Relaxed structures from a DFT study of these cases, among others:
- a bilayer of ZrSSe (S-Zr-Se from the bottom) on ZrSe2 in AbC AbC stacking; sites lettered from the bottom, anions in capitals, strained to a common lattice
- a bilayer of ZrSSe (S-Zr-Se from the bottom) on ZrSe2 in AbC BcA stacking; sites lettered from the bottom, anions in capitals, strained to a common lattice
- a bilayer of ZrSSe (S-Zr-Se from the bottom) on ZrSe2 midway between AbC AbC and AbC BcA stacking; sites lettered from the bottom, anions in capitals, strained to a common lattice
- a bilayer of ZrSSe (S-Zr-Se from the bottom) on ZrSe2 in AbC CaB stacking; sites lettered from the bottom, anions in capitals, strained to a common lattice
- a bilayer of ZrSSe (S-Zr-Se from the bottom) on ZrSe2 sliding from AbC AbC to AbC BcA stacking; sites lettered from the bottom, anions in capitals, strained to a common lattice
- a bilayer of ZrSSe (S-Zr-Se from the bottom) on ZrSe2 with its upper layer shifted 1/6 of the cell's long diagonal from AbC CaB stacking; sites lettered from the bottom, anions in capitals, strained to a common lattice
- a bilayer of ZrSSe (S-Zr-Se from the bottom) on ZrSe2 with its upper layer shifted 5/12 of the cell's long diagonal from AbC CaB stacking; sites lettered from the bottom, anions in capitals, strained to a common lattice
- a bilayer of ZrSSe (S-Zr-Se from the bottom) on ZrSe2 with its upper layer shifted 7/12 of the cell's long diagonal from AbC CaB stacking; sites lettered from the bottom, anions in capitals, strained to a common lattice

They can include metastable forms, forms that only their symmetry keeps from distorting, and reference structures, such as a clean host or a free molecule. Many lattices were held, and may come from another functional.

A free-standing sheet (1 S, 3 Se and 2 Zr atoms), relaxed in r2SCAN+rVV10:
6
Lattice="3.2573 -1.8806 0 3.2573 1.8806 0 0 0 24" pbc="T T F"
Se 0 0 7.114
Zr 2.172 0 8.697
Se 4.343 0 10.277
S 4.343 0 13.904
Zr 0 0 15.277
Se 2.172 0 16.885

A free-standing sheet (1 S, 3 Se and 2 Zr atoms), relaxed in r2SCAN+rVV10 with the layers' lateral shift held:
6
Lattice="3.2573 -1.8806 0 3.2573 1.8806 0 0 0 24" pbc="T T F"
Se 0.001 0 7.232
Zr 2.174 0 8.815
Se 4.339 0 10.396
S 5.433 0 13.785
Zr 1.083 0 15.159
Se 3.256 0 16.767

A free-standing sheet (1 S, 3 Se and 2 Zr atoms), relaxed in r2SCAN+rVV10:
6
Lattice="3.2573 -1.8806 0 3.2573 1.8806 0 0 0 24" pbc="T T F"
Se 0 0 7.403
Zr 2.172 0 8.985
Se 4.343 0 10.567
S 0 0 13.613
Zr 2.172 0 14.989
Se 4.343 0 16.597

A free-standing sheet (1 S, 3 Se and 2 Zr atoms), relaxed in r2SCAN+rVV10 with the layers' lateral shift held:
6
Lattice="3.2573 -1.8806 0 3.2573 1.8806 0 0 0 24" pbc="T T F"
Se 6.513 0 7.367
Zr 2.171 0 8.95
Se 4.345 0 10.531
S 0.541 0 13.649
Zr 2.714 0 15.024
Se 4.888 0 16.632

A free-standing sheet (1 S, 3 Se and 2 Zr atoms), relaxed in r2SCAN+rVV10 with the layers' lateral shift held:
6
Lattice="3.2573 -1.8806 0 3.2573 1.8806 0 0 0 24" pbc="T T F"
Se 6.514 0 7.328
Zr 2.171 0 8.909
Se 4.344 0 10.491
S 1.085 0 13.69
Zr 3.257 0 15.064
Se 5.43 0 16.672

A free-standing sheet (1 S, 3 Se and 2 Zr atoms), relaxed in r2SCAN+rVV10 with the layers' lateral shift held:
6
Lattice="3.2573 -1.8806 0 3.2573 1.8806 0 0 0 24" pbc="T T F"
Se 0 0 7.321
Zr 2.172 0 8.903
Se 4.343 0 10.485
S 1.63 0 13.696
Zr 3.799 0 15.07
Se 5.972 0 16.678

A free-standing sheet (1 S, 3 Se and 2 Zr atoms), relaxed in r2SCAN+rVV10:
6
Lattice="3.2573 -1.8806 0 3.2573 1.8806 0 0 0 24" pbc="T T F"
Se 0 0 7.336
Zr 2.172 0 8.918
Se 4.343 0 10.5
S 2.172 0 13.682
Zr 4.343 0 15.055
Se 0 0 16.663

A free-standing sheet (1 S, 3 Se and 2 Zr atoms), relaxed in r2SCAN+rVV10 with the layers' lateral shift held:
6
Lattice="3.2573 -1.8806 0 3.2573 1.8806 0 0 0 24" pbc="T T F"
Se 6.514 0 7.216
Zr 2.169 0 8.799
Se 4.346 0 10.38
S 3.254 0 13.801
Zr 5.432 0 15.175
Se 1.086 0 16.783

A free-standing sheet (1 S, 3 Se and 2 Zr atoms), relaxed in rev-vdW-DF2:
6
Lattice="3.2386 -1.8698 0 3.2386 1.8698 0 0 0 24" pbc="T T F"
Se 0 0 7.131
Zr 2.159 0 8.736
Se 4.318 0 10.338
S 4.318 0 13.848
Zr 0 0 15.234
Se 2.159 0 16.868

A free-standing sheet (1 S, 3 Se and 2 Zr atoms), relaxed in rev-vdW-DF2 with the layers' lateral shift held:
6
Lattice="3.2386 -1.8698 0 3.2386 1.8698 0 0 0 24" pbc="T T F"
Se 0.002 0 7.247
Zr 2.162 0 8.852
Se 4.314 0 10.454
S 5.402 0 13.732
Zr 1.077 0 15.119
Se 3.237 0 16.753

A free-standing sheet (1 S, 3 Se and 2 Zr atoms), relaxed in rev-vdW-DF2:
6
Lattice="3.2386 -1.8698 0 3.2386 1.8698 0 0 0 24" pbc="T T F"
Se 0 0 7.411
Zr 2.159 0 9.015
Se 4.318 0 10.619
S 0 0 13.566
Zr 2.159 0 14.956
Se 4.318 0 16.589

A free-standing sheet (1 S, 3 Se and 2 Zr atoms), relaxed in rev-vdW-DF2 with the layers' lateral shift held:
6
Lattice="3.2386 -1.8698 0 3.2386 1.8698 0 0 0 24" pbc="T T F"
Se 6.476 0 7.374
Zr 2.158 0 8.978
Se 4.321 0 10.583
S 0.538 0 13.603
Zr 2.698 0 14.992
Se 4.86 0 16.626

A free-standing sheet (1 S, 3 Se and 2 Zr atoms), relaxed in rev-vdW-DF2 with the layers' lateral shift held:
6
Lattice="3.2386 -1.8698 0 3.2386 1.8698 0 0 0 24" pbc="T T F"
Se -0.001 0 7.33
Zr 2.158 0 8.934
Se 4.32 0 10.538
S 1.079 0 13.648
Zr 3.237 0 15.036
Se 5.4 0 16.67

A free-standing sheet (1 S, 3 Se and 2 Zr atoms), relaxed in rev-vdW-DF2 with the layers' lateral shift held:
6
Lattice="3.2386 -1.8698 0 3.2386 1.8698 0 0 0 24" pbc="T T F"
Se 0 0 7.32
Zr 2.159 0 8.923
Se 4.318 0 10.528
S 1.62 0 13.659
Zr 3.777 0 15.046
Se 5.938 0 16.68

A free-standing sheet (1 S, 3 Se and 2 Zr atoms), relaxed in rev-vdW-DF2:
6
Lattice="3.2386 -1.8698 0 3.2386 1.8698 0 0 0 24" pbc="T T F"
Se 0 0 7.333
Zr 2.159 0 8.936
Se 4.318 0 10.541
S 2.159 0 13.647
Zr 4.318 0 15.034
Se 0 0 16.667

A free-standing sheet (1 S, 3 Se and 2 Zr atoms), relaxed in rev-vdW-DF2 with the layers' lateral shift held:
6
Lattice="3.2386 -1.8698 0 3.2386 1.8698 0 0 0 24" pbc="T T F"
Se 6.476 0 7.227
Zr 2.157 0 8.831
Se 4.321 0 10.434
S 3.235 0 13.752
Zr 5.401 0 15.139
Se 1.08 0 16.773

A free-standing sheet (1 S, 3 Se and 2 Zr atoms), relaxed in optB86b-vdW:
6
Lattice="3.2342 -1.8673 0 3.2342 1.8673 0 0 0 24" pbc="T T F"
Se 0 0 7.125
Zr 2.156 0 8.732
Se 4.312 0 10.336
S 4.312 0 13.85
Zr 0 0 15.239
Se 2.156 0 16.874

A free-standing sheet (1 S, 3 Se and 2 Zr atoms), relaxed in optB86b-vdW with the layers' lateral shift held:
6
Lattice="3.2342 -1.8673 0 3.2342 1.8673 0 0 0 24" pbc="T T F"
Se 0.002 0 7.24
Zr 2.159 0 8.846
Se 4.308 0 10.451
S 5.394 0 13.735
Zr 1.076 0 15.125
Se 3.232 0 16.76

A free-standing sheet (1 S, 3 Se and 2 Zr atoms), relaxed in optB86b-vdW:
6
Lattice="3.2342 -1.8673 0 3.2342 1.8673 0 0 0 24" pbc="T T F"
Se 0 0 7.404
Zr 2.156 0 9.01
Se 4.312 0 10.617
S 0 0 13.569
Zr 2.156 0 14.961
Se 4.312 0 16.596

A free-standing sheet (1 S, 3 Se and 2 Zr atoms), relaxed in optB86b-vdW with the layers' lateral shift held:
6
Lattice="3.2342 -1.8673 0 3.2342 1.8673 0 0 0 24" pbc="T T F"
Se 6.467 0 7.367
Zr 2.155 0 8.973
Se 4.315 0 10.579
S 0.537 0 13.606
Zr 2.695 0 14.998
Se 4.854 0 16.633

A free-standing sheet (1 S, 3 Se and 2 Zr atoms), relaxed in optB86b-vdW with the layers' lateral shift held:
6
Lattice="3.2342 -1.8673 0 3.2342 1.8673 0 0 0 24" pbc="T T F"
Se -0.001 0 7.323
Zr 2.155 0 8.929
Se 4.314 0 10.535
S 1.078 0 13.651
Zr 3.233 0 15.042
Se 5.392 0 16.677

A free-standing sheet (1 S, 3 Se and 2 Zr atoms), relaxed in optB86b-vdW with the layers' lateral shift held:
6
Lattice="3.2342 -1.8673 0 3.2342 1.8673 0 0 0 24" pbc="T T F"
Se 0 0 7.313
Zr 2.156 0 8.919
Se 4.312 0 10.525
S 1.618 0 13.662
Zr 3.772 0 15.052
Se 5.93 0 16.687

A free-standing sheet (1 S, 3 Se and 2 Zr atoms), relaxed in optB86b-vdW:
6
Lattice="3.2342 -1.8673 0 3.2342 1.8673 0 0 0 24" pbc="T T F"
Se 0 0 7.326
Zr 2.156 0 8.931
Se 4.312 0 10.538
S 2.156 0 13.649
Zr 4.312 0 15.039
Se 0 0 16.674

A free-standing sheet (1 S, 3 Se and 2 Zr atoms), relaxed in optB86b-vdW with the layers' lateral shift held:
6
Lattice="3.2342 -1.8673 0 3.2342 1.8673 0 0 0 24" pbc="T T F"
Se 6.467 0 7.22
Zr 2.154 0 8.827
Se 4.315 0 10.432
S 3.231 0 13.755
Zr 5.394 0 15.144
Se 1.078 0 16.779

A free-standing sheet (1 S, 3 Se and 2 Zr atoms), relaxed in LDA:
6
Lattice="3.189 -1.8412 0 3.189 1.8412 0 0 0 24" pbc="T T F"
Se 0 0 7.232
Zr 2.126 0 8.82
Se 4.252 0 10.407
S 4.252 0 13.773
Zr 0 0 15.151
Se 2.126 0 16.768

A free-standing sheet (1 S, 3 Se and 2 Zr atoms), relaxed in LDA with the layers' lateral shift held:
6
Lattice="3.189 -1.8412 0 3.189 1.8412 0 0 0 24" pbc="T T F"
Se 0.001 0 7.346
Zr 2.127 0 8.934
Se 4.25 0 10.522
S 5.317 0 13.658
Zr 1.062 0 15.037
Se 3.188 0 16.654

A free-standing sheet (1 S, 3 Se and 2 Zr atoms), relaxed in LDA:
6
Lattice="3.189 -1.8412 0 3.189 1.8412 0 0 0 24" pbc="T T F"
Se 0 0 7.511
Zr 2.126 0 9.099
Se 4.252 0 10.691
S 0 0 13.488
Zr 2.126 0 14.872
Se 4.252 0 16.489

A free-standing sheet (1 S, 3 Se and 2 Zr atoms), relaxed in LDA with the layers' lateral shift held:
6
Lattice="3.189 -1.8412 0 3.189 1.8412 0 0 0 24" pbc="T T F"
Se 6.377 0 7.477
Zr 2.125 0 9.064
Se 4.254 0 10.655
S 0.53 0 13.524
Zr 2.655 0 14.906
Se 4.787 0 16.523

A free-standing sheet (1 S, 3 Se and 2 Zr atoms), relaxed in LDA with the layers' lateral shift held:
6
Lattice="3.189 -1.8412 0 3.189 1.8412 0 0 0 24" pbc="T T F"
Se 0 0 7.426
Zr 2.125 0 9.014
Se 4.254 0 10.604
S 1.063 0 13.577
Zr 3.187 0 14.956
Se 5.318 0 16.574

A free-standing sheet (1 S, 3 Se and 2 Zr atoms), relaxed in LDA with the layers' lateral shift held:
6
Lattice="3.189 -1.8412 0 3.189 1.8412 0 0 0 24" pbc="T T F"
Se 0 0 7.409
Zr 2.125 0 8.996
Se 4.253 0 10.587
S 1.595 0 13.594
Zr 3.719 0 14.973
Se 5.848 0 16.59

A free-standing sheet (1 S, 3 Se and 2 Zr atoms), relaxed in LDA:
6
Lattice="3.189 -1.8412 0 3.189 1.8412 0 0 0 24" pbc="T T F"
Se 0 0 7.416
Zr 2.126 0 9.003
Se 4.252 0 10.594
S 2.126 0 13.588
Zr 4.252 0 14.966
Se 0 0 16.583

A free-standing sheet (1 S, 3 Se and 2 Zr atoms), relaxed in LDA with the layers' lateral shift held:
6
Lattice="3.189 -1.8412 0 3.189 1.8412 0 0 0 24" pbc="T T F"
Se 6.377 0 7.319
Zr 2.126 0 8.907
Se 4.253 0 10.495
S 3.187 0 13.685
Zr 5.318 0 15.063
Se 1.062 0 16.68

A free-standing sheet (1 S, 3 Se and 2 Zr atoms), relaxed in r2SCAN+rVV10 with the layers' lateral shift held:
6
Lattice="3.2573 -1.8806 0 3.2573 1.8806 0 0 0 24" pbc="T T F"
Se 3.257 1.878 7.282
Zr 2.171 -0.001 8.864
Se 4.344 0.004 10.446
S 1.086 0.466 13.736
Zr 3.256 0.472 15.11
Se 5.43 0.473 16.718
